DFT results

[DFT-PBEsol] Mg6LaIn2 in No. 123, Ga-for-In substitution, substituted fraction x = 1/8: substitution energy = -0.2 eV
[r2SCAN+SOC] orthorhombic CaTiO3 in Pnma, Mg substituting for Ca, 1 in 8: substitution energy = 1.9 eV
[DFT-r2SCAN] NaAg3S2 in Fd-3m, neutral S vacancy, 24-atom cell: computed widest DOS gap near the Fermi level E_F = 0.841 eV, computed occupied-unoccupied gap = 0.841 eV
[DFT-HSE06] Ge3Si2 in I-4m2, neutral Ge-on-Si antisite (site 1 of 2), 30-atom cell, Si-rich (remark: doubtful: it includes the strain energy of another functional's geometry): formation energy E_f = 0.0 eV
[DFT-HSE06] La3Co3Bi in No. 176: computed E_gap = 0.0 eV
[TPSS] HfO2 in No. 60 (remark: doubtful): hole conductivity effective mass (directional harmonic mean) = 3.570 m_0
[DFT-r2SCAN] RuNi2Pt2Pd in No. 119 (remark: doubtful): VRH shear modulus G = 90.57 GPa, Hill Young's modulus E_H = 240.2 GPa, frequency of the highest optical mode at Γ in the computed cell = 236.5 cm-1, Hill-averaged Poisson ratio = 0.326, isotropic aggregate V_P = 4.889 km/s, speed of sound (shear waves, polycrystal) = 2.483 km/s
[BEEF-vdW] Ag4Zn5Al in No. 123: N(E) within ~0.2 eV of E_F = 0.273 states/eV per atom